DFT results

r2SCAN gives HfPd5Cu2 (space group I4/mmm) a d_NN(Pd–Cu) of 2.60 Å, a d_NN(Hf–Pd) of 2.78 Å and a closest Pd–Pd contact distance of 2.78 Å.
r²SCAN+rVV10 predicts that LiCaYBr6 (space group P-31c) has a d_NN(Li–Br) of 2.73 Å, a d_NN(Y–Br) of 2.79 Å and a d_NN(Ca–Br) of 2.90 Å.
r²SCAN+rVV10 predicts that C9H12ClN3O4 (space group P-1) has a d_NN(H–N) of 1.01 Å, a d_NN(H–O) of 1.01 Å, a d_NN(C–H) of 1.08 Å, a d_NN(O–N) of 1.23 Å, a d_NN(C–O) of 1.25 Å and a closest C–C contact distance of 1.37 Å.
r2SCAN gives Na3PdIn3O8 (space group R-3m) a d_NN(Pd–O) of 2.03 Å, a d_NN(In–O) of 2.18 Å and a d_NN(Na–O) of 2.42 Å.
r2SCAN gives double perovskite Ba2HoRuO6 a d_NN(Ru–O) of 1.96 Å, a d_NN(Ho–O) of 2.21 Å and a d_NN(Ba–O) of 2.95 Å.
r²SCAN+U predicts that BaCuRuO5 (space group C2/c) has a d_NN(Cu–O) of 1.87 Å, a d_NN(Ru–O) of 1.90 Å and a d_NN(Ba–O) of 2.63 Å.
r²SCAN+rVV10 gives CaYb2SbBr3 (space group P4/mmm) a d_NN(Ca–Br) of 3.01 Å, a d_NN(Yb–Br) of 3.01 Å and a d_NN(Yb–Sb) of 3.01 Å.
r²SCAN+rVV10 predicts that C12H15Cl3NO5P (space group P2_1) has a d_NN(C–H) of 1.08 Å, a d_NN(C–O) of 1.22 Å, a closest C–C contact distance of 1.33 Å, a d_NN(C–N) of 1.34 Å, a d_NN(P–O) of 1.47 Å and a d_NN(C–Cl) of 1.77 Å.
r2SCAN gives Ba2Ag5In5 (space group Amm2) a d_NN(Ag–In) of 2.76 Å, a closest Ag–Ag contact distance of 2.83 Å and a d_NN(Ba–Ag) of 3.55 Å.
r2SCAN gives NaPuMoO4(SeO4) (space group I-4) a d_NN(Se–O) of 1.65 Å, a d_NN(Mo–O) of 1.78 Å, a d_NN(Pu–O) of 2.40 Å and a d_NN(Na–O) of 2.53 Å.
r²SCAN+rVV10 predicts that C18H14BrN3O2 (space group P-1) has a d_NN(C–H) of 1.08 Å, a d_NN(C–O) of 1.22 Å, a d_NN(C–N) of 1.31 Å, a closest N–N contact distance of 1.33 Å, a closest C–C contact distance of 1.38 Å and a d_NN(C–Br) of 1.90 Å.
r2SCAN gives Ca2LuSbO6 (space group R-3) a d_NN(Sb–O) of 1.99 Å, a d_NN(Lu–O) of 2.19 Å and a d_NN(Ca–O) of 2.32 Å.
r2SCAN predicts that CaPdIn (space group P-62m) has a d_NN(Pd–In) of 2.81 Å and a d_NN(Ca–Pd) of 3.07 Å.
r²SCAN+rVV10 predicts that RbK2Au3P2 (space group R-3m) has a d_NN(Au–P) of 2.40 Å, a d_NN(K–P) of 3.22 Å and a d_NN(Rb–Au) of 3.73 Å.
r2SCAN predicts that NpIr2B2C (space group I4/mmm) has a d_NN(B–C) of 1.52 Å, a d_NN(Ir–B) of 2.20 Å and a d_NN(Np–C) of 2.70 Å.
r2SCAN gives W4Mo5 (space group I4/mmm) a closest Mo–Mo contact distance of 2.73 Å, a d_NN(W–Mo) of 2.73 Å and a closest W–W contact distance of 2.73 Å.